First-principles data

a free-standing (111) film of 6 cation layers cut from polar orthorhombic (Pca21) HfO2, polar axis c, bare | r²SCAN+rVV10 (remark: not checked against measurements) | average bond length d_avg of O coordinated to 2 metal atoms at the surface with negative polarization charge: 1.98 angstrom | mean Bader charge qB of oxygen with 2 cation neighbours at the negatively polarised face: -1.25 e | average bond length d_avg of O coordinated to 3 metal atoms at the surface with negative polarization charge: 2.13 angstrom | mean Bader charge qB of oxygen with 3 cation neighbours at the negatively polarised face: -1.33 e | average bond length d_avg of O coordinated to 4 metal atoms at the surface with negative polarization charge: 2.19 angstrom | mean Bader charge qB of oxygen with 4 cation neighbours at the negatively polarised face: -1.33 e
substrate-free ZrO2 film with a thickness of 8 cation layers, cut parallel to the (111) plane of the polar Pca21 crystal, polar axis: c, in-plane lattice: relaxed, reference area: as cut, adsorbates: none | r²SCAN+rVV10 (remark: not checked against measurements) | average bond length d_avg of O coordinated to 2 metal atoms at the surface with negative polarization charge: 2.00 angstrom | mean Bader charge qB of oxygen with 2 cation neighbours at the negatively polarised face: -1.25 e | average bond length d_avg of O coordinated to 3 metal atoms at the surface with negative polarization charge: 2.15 angstrom | mean Bader charge qB of oxygen with 3 cation neighbours at the negatively polarised face: -1.34 e | average bond length d_avg of O coordinated to 4 metal atoms at the surface with negative polarization charge: 2.20 angstrom | mean Bader charge qB of oxygen with 4 cation neighbours at the negatively polarised face: -1.34 e
a free-standing (001) film of 3 cation layers cut from polar orthorhombic (Pca21) Hf0.5Zr0.5O2, polar axis c, Hf and Zr in alternate planes, 1×2 cell, with 1 × (O²⁻ added on the positive face and O²⁻ taken off on the negative face) per 53 Å² cell, faces named by its polarization as cut | r²SCAN+rVV10 (remark: not checked against measurements; the film left that phase as it relaxed, and what it became depends on the search) | average bond length d_avg of O coordinated to 2 metal atoms at the surface with negative polarization charge: 2.03 angstrom | mean Bader charge qB of oxygen with 2 cation neighbours at the negatively polarised face: -1.28 e | average bond length d_avg of O coordinated to 3 metal atoms at the surface with negative polarization charge: 2.09 angstrom | mean Bader charge qB of oxygen with 3 cation neighbours at the negatively polarised face: -1.31 e | average bond length d_avg of O coordinated to 4 metal atoms at the surface with negative polarization charge: 2.22 angstrom | mean Bader charge qB of oxygen with 4 cation neighbours at the negatively polarised face: -1.36 e
freestanding (110)-oriented film of GeO2 in the α-PbO2 structure (Pbcn, 5 cation layers thick), indices in the a, b, c = 4.3, 5.3, 4.8 Å setting, adsorbate-free | r²SCAN+rVV10 (remark: not checked against measurements) | mean cation–O bond length for 2-coordinate O at the surface: 1.81 angstrom | mean QTAIM charge of surface O with 2 nearest-neighbour cations: -1.20 e | mean cation–O bond length for 3-coordinate O at the surface: 1.89 angstrom | mean QTAIM charge of surface O with 3 nearest-neighbour cations: -1.27 e